Computed values

HSE06 on r²SCAN geometries gives an O atom (bonded to 1 Ga and 3 Zn at 1.88 to 2.08 Å) in amorphous In-Ga-Zn oxide (In:Ga:Zn = 1:2:1) (defect-free, quenched sample 1) (remark: such values missed their lab check; a learned potential made the glass) a ¹⁷O quadrupole coupling constant (C_Q) of -2.54 MHz. HSE06-D3(BJ) on r²SCAN+rVV10 geometries gives one H2 molecule on free-standing monolayer h-BN with a single B vacancy (physically adsorbed) (remark: the molecule can also react with the sheet) a total magnetic moment of 1 Bohr magnetons, a size of the largest atomic moment that opposes the main one (in its PAW sphere) of 0.57 μB, a size of the largest atomic moment (in its PAW sphere) of 0.62 μB and a calculated gap between the highest occupied and lowest unoccupied states at Γ for a sheet supercell of 71 atoms of 2.17 eV. HSE06 on r²SCAN geometries predicts that a recoiling Ge atom in Ge (Fd-3m, #227) (one simulation of a primary knock-on atom with 4 bonds to germanium, 0 K cell of 144 atoms, launched with 9.95 eV roughly 3° off [-1-1-1] and 69° from head-on toward a bonded neighbor, launch line passing 2.1 Å from the germanium atom 4.2 Å ahead) (remark: not checked against measurements) has a stored energy E_stored of the displacement damage after structural relaxation of 6.20 eV. RPBE//rev-vdW-DF2 predicts that CH3C(CH)OH adsorbed on Cu(111) (remark: the same calculation in rev-vdW-DF2 missed its lab check) has a formation energy taking CH4(g), H2O(g) and H2(g) as reference states of 4.54 eV. r²SCAN+rVV10 predicts that the etch step (*Si)2(*SiCl)Si• + CCl4(g) → (*Si)2(*SiCl)SiCl + CCl3(g) (the dangling bond taking Cl from CCl4) on Si(100)-(2×1):Cl with one Cl per dimer atom (in-plane cell area of 1.18 nm²) (remark: not checked against measurements) has an energy of reaction for infinitely separated reactants and products of -1.40 eV, a final-state energy relative to the separated reactants (products still adsorbed) of -1.65 eV and an energy required to desorb the volatile reaction product of 0.25 eV. r²SCAN predicts that a hydrogen–silicon defect pair (H_i–Si_Hf) in HfO2 (Pca21, #29) (charge +1, C1 symmetry, local vibrational mode: the 2nd highest of 2, a bend or wag of H across its bond to O) has a harmonic frequency shift on replacing the defect's hydrogen with deuterium of -318.6 cm⁻¹, a harmonic isotopic frequency ratio ω_H/ω_D (D substituted for the H atom of the defect) of 1.357 and a harmonic isotopic shift on replacing ¹⁶O with ¹⁸O at a site 0.98 Å from the defect's H of -3.4 cm⁻¹. B2GP-PLYP-D3(BJ)//ωB97X-D3(BJ) predicts that gaseous ZnCl2(PH3) (name: dichloro(phosphine)zinc) (remark: not checked against measurements) has an ionization energy without geometry relaxation of 10.30 eV, an adiabatic electron affinity (anion is a weakly bound complex of fragments) of 0.80 eV and a vertical detachment energy (VDE) of the anion as a loosely bound fragment complex of 2.51 eV. binary-encounter-Bethe (BEB) theory on Hartree-Fock orbitals with an ωB97M-V threshold gives gaseous As(tBu) (name: (tert-butyl)arsenic) (remark: not checked against measurements) a total electron-impact ionization cross section at the peak of 14.9 Å² and a position of the maximum in the electron ionisation cross-section of 68 eV. r²SCAN on HSE06 geometries gives a fluorine–carbon defect pair (F_O–C_Si) in alpha-quartz SiO2 (charge 0, spin 1/2, about C1 symmetry, nucleus: Si with 4 O at 1.61 to 1.64 Å, 2.67 Å from the atom with the most spin) an integrated spin magnetization in the atom's Voronoi volume of 0.005 electrons. HSE06 + Boltzmann transport with a constant mean free path predicts that ZrIr3B4 (P63/m, #176) (crystal structure from r2SCAN) (remark: the same calculation in r2SCAN missed its lab check; so anisotropic that a polycrystal's value can lie far from the mean) has an ordinary low-field Hall coefficient R_H for B ∥ a at 295 K (negative for electrons) of -3.77 ×10⁻¹⁰ m³/C, a low-field ordinary R_H (295 K, H ∥ c) of 6.60 ×10⁻¹⁰ m³/C and a direction-averaged ordinary low-field Hall coefficient R_H at 295 K (negative for electrons) of -0.312 ×10⁻¹⁰ m³/C. PBEsol + Landauer transport gives H solute at the bcc Mo Σ13 (431)[-111] STGB (solute in interstitial positions, 0.99 per nm² of boundary area) (remark: the same calculation in r2SCAN missed its lab check on pure metals' clean boundaries; may not be converged) an excess specific resistance relative to the clean boundary of -0.012 fΩ m², a RA product of 0.758 fΩ m², an average reflection probability R of 48.2 % and a Landauer G/A of 0.6357 ×10¹⁵ S/m². r²SCAN+rVV10 predicts that a P4mm PbTiO3(001) ferroelectric capacitor with RuO2-terminated SrRuO3(001) top and bottom electrodes in short circuit (17 cation layers, PbO-terminated, -1% biaxial strain, cubic perovskite SrRuO3 strained to match the film, abrupt interfaces, single domain, layers numbered from the interface the polarization points away from) (remark: not checked against measurements) has a DOS(E_F) of cation plane 13 of 4.9e-05 per eV per cation, a DOS(E_F) of cation plane 14 of 0.0014 per eV per cation, a DOS(E_F) of cation plane 15 of 0.0027 per eV per cation, a DOS(E_F) of cation plane 16 of 0.034 per eV per cation and a DOS(E_F) of cation plane 17 of 0.12 per eV per cation. rev-vdW-DF2//r²SCAN+rVV10 predicts that the reaction [C11H19O2]* + Hf(NMe2)4 → NMe2* + [C11H19O2]Hf(NMe2)3 (Hf(NMe2)4 = tetrakis(dimethylamido)hafnium) at a full inhibitor layer of 2,2,6,6-tetramethyl-3,5-heptanedione (enol) (bound by Hthd + NH2* → C11H19O2* + NH3; 1.7 per nm²) on amorphous Si3N4 with 4.3 NH2 and 4.3 NH per nm² (1.16 nm² cell) (remark: not checked against measurements; from a constrained structure, not a true saddle; its edge-sharing tetrahedra may be unusually reactive; one patch of a glass that a learned potential made; the slab has a lower form) has a TS energy relative to separated reactants of 6.54 eV and an E_a from the adsorbed state of 7.13 eV. CCSD(T)//PBE0-D3(BJ) gives the gas-phase reaction GeI4 + H2O → GeI3(OH) + HI (remark: not checked against measurements) a ΔH_298K for the reaction of 47.9 kJ mol⁻¹. transition-state theory on CCSD(T)//PBE0-D3(BJ) gives the gas-phase reaction Ag(NEt2) → Ag(NHEt) + C2H4 (remark: not checked against measurements) a log10 of the first-order rate coefficient at the high-pressure limit, in s⁻¹, at 200 °C of -9.7, a log10 of the first-order rate coefficient at the high-pressure limit, in s⁻¹, at 300 °C of -5.6 and a log10 of the first-order rate coefficient at the high-pressure limit, in s⁻¹, at 400 °C of -2.7. ωB97M-V/SMD//B3LYP-D4 predicts that the aqueous cleavage of the B-O bond of B(OH)2-OPO(OH)2 (a cluster model of borophosphosilicate glass) by OH⁻ (3 added explicit waters, c(etchant) = 1 mol/L, along the associative path) (remark: this method missed its lab check; in ωB97M-V/SMD it lies below a neighboring minimum, so is no barrier from that side) has a free energy of the hydrogen-transfer transition state TS2 with respect to the isolated reactants at 25 °C of -73.3 kJ mol⁻¹. CCSD(T)//PBE0-D3(BJ) gives the gas-phase reaction GeMe3(NHEt) → GeMe3(NH2) + C2H4 (remark: not checked against measurements) a ΔH_298K for the reaction of 62.3 kJ mol⁻¹. rev-vdW-DF2 gives an adlayer of MoCp on Si-terminated Mo3Si(110) (A = 2.03 nm²) a WF at 3.9 per nm² of 3.65 eV and an average Bader charge per adsorbate at a coverage of 3.9 nm⁻² of 0.10 e. rev-vdW-DF2 predicts that the CH3CH2C(O)CHCCHCH* + O* → CH3CH2C(O)CHCCHC* + OH* step on the (211) surface of Ir has a stretched C-H bond length in the TS geometry (bond breaking) of 1.28 angstrom, a H-O bond length in the transition state (forming bond) of 1.28 angstrom, a ν_imag of the transition state (magnitude, slab frozen) of 1254 cm⁻¹, a net adsorbate charge at the transition state from Bader analysis of -1.41 e and a zero-point energy contribution to the forward activation barrier of -0.13 eV. ωB97M-V without VV10//ωB97X-D3(BJ) gives gaseous Ru(CO)4(SMe2) (name: tetracarbonyl(dimethyl sulfide)ruthenium) (remark: not checked against measurements) a mean static electronic polarizability volume α′ of 21.5 Å³. scalar-relativistic MP2 gives an isolated pair of neutral Si and Co atoms (lowest electronic state found, relative to the separate atoms) (remark: not checked against measurements) an interaction energy at a separation of 0.5 Å of 750.8 eV, an interaction energy at a separation of 0.6 Å of 433.2 eV, an interaction energy at a separation of 0.7 Å of 258.6 eV, an interaction energy at a separation of 0.8 Å of 150.3 eV, an interaction energy at a separation of 0.9 Å of 87.33 eV and an interaction energy at a separation of 1 Å of 49.41 eV. harmonic transition-state theory on optB88-vdW//rev-vdW-DF2 predicts that the cleavage of adsorbed SiBrCl into adsorbed SiCl and one Br adatom on the Si-terminated (021) face of TiSi2 in the C49 structure (lattice constants ordered a < c < b) (remark: the same calculation in rev-vdW-DF2 missed its lab check on barriers; the surface itself rearranges; no saddle, as the path falls straight to the products) has a log10 k_fwd (s⁻¹) at 200 °C of 11.5, a log10 k_fwd (s⁻¹) at 300 °C of 11.6, a log10 k_fwd (s⁻¹) at 400 °C of 11.8 and a lg(k_rev/s⁻¹) at 300 °C, site-normalised, unit coverages of 5.7. r²SCAN+rVV10 gives Mo(NtBu)2(NMe2)2 adsorbed on bare Ru(0001) (undissociated, 0.63 molecules/nm²) (remark: partly dissociated, with a bond stretched by over 18%) a shortest bond from adsorbate C to surface Ru of 2.59 angstrom, a shortest bond from adsorbate Mo to surface Ru of 2.32 angstrom, a shortest bond from adsorbate N to surface Ru of 2.02 angstrom, a shortest bond from adsorbate H to surface Ru of 1.93 angstrom, a largest adsorption-induced change in Mo-N bond length of 0.457 angstrom and a largest adsorption-induced change in C-N bond length of 0.063 angstrom. HSE06 on r²SCAN geometries predicts that an In atom (bonded to 5 O at 2.06 to 2.34 Å) in a-InGaZnO4 (defect-free quenched configuration #5) (remark: such values missed their lab check, which had only other elements; a learned potential made the glass) has a ¹¹⁵In quadrupolar coupling constant C_Q of 201 MHz.